{"compound": "Co7Pt6(01-15)", "space_group": "R-3m, No. 166", "method": "r2SCAN", "work function [eV]": 4.71}